{"compound": "amorphous In-Ga-Zn-O (In:Ga:Zn = 1:3:2)", "system": "O atom (of a hydroxyl; neighbours Ga at 1.87 Å (which has 5 O); H at 0.969 Å; 0.97 Å from the defect) at interstitial H (charge -1; as a hydroxyl; nearest metals Ga at 2.4 Å, Zn at 2.6 Å, In at 3.0 Å, Ga at 3.1 Å and Zn at 3.3 Å)", "method": "LAK ΔSCF on r²SCAN geometries", "remark": "a learned potential made the glass; metals trap two of the electrons, and in HSE06 such forms are almost never as stable as charge +1; includes a lasting rearrangement of the glass; without the cell's charged background, about 0.2 eV higher per unit of positive charge", "EB(O 1s) − ⟨EB(O 1s, defect-free film)⟩ [eV]": 1.23}
{"compound": "vicinal 4H-SiC(000-1) surface with bilayer steps and H termination", "system": "reaction SiCl2(g) + H* → SiHCl2* (insertion in a surface bond) at a surface Si atom at a step's edge, 2.62 nm² simulation cell", "method": "transition-state theory on ωB97M-V//r²SCAN+rVV10", "remark": "not checked against measurements", "log₁₀ of the rate of crossing the barrier from the gas, per free site, in s⁻¹, at p = 1 Torr and T = 1100 °C": -0.1, "log₁₀ of the rate of crossing the barrier from the gas, per free site, in s⁻¹, at p = 1 Torr and T = 1350 °C": 0.2, "log₁₀ of the rate of crossing the barrier from the gas, per free site, in s⁻¹, at p = 1 Torr and T = 1600 °C": 0.5, "log10 of the rate coefficient in s⁻¹ for crossing the barrier out of the adsorbed state at 1100 °C": 8.5, "log10 of the rate coefficient in s⁻¹ for crossing the barrier out of the adsorbed state at 1350 °C": 9.1, "log10 of the rate coefficient in s⁻¹ for crossing the barrier out of the adsorbed state at 1600 °C": 9.5}
{"compound": "α-quartz SiO2", "space_group": "P3221", "system": "Se on O's site, net spin 2 μB at charge +2 and 1 μB at charge +1, in a metastable form at charge +1", "method": "DFT (r2SCAN)", "remark": "the spin is unsure; this method missed its lab check", "(+2/+1) double donor level above the valence band [eV]": 0.82, "(+2/+1) double donor level below the conduction band [eV]": 5.79}
{"compound": "gas-phase dissociative ionization e⁻ + GeMe(OMe)2 → GeMe(OMe)⁺ + OCH3 + 2 e⁻", "method": "ωB97M-V//ωB97X-D3(BJ)", "remark": "not checked against measurements", "thermochemical threshold Eth(0 K) [eV]": 10.28}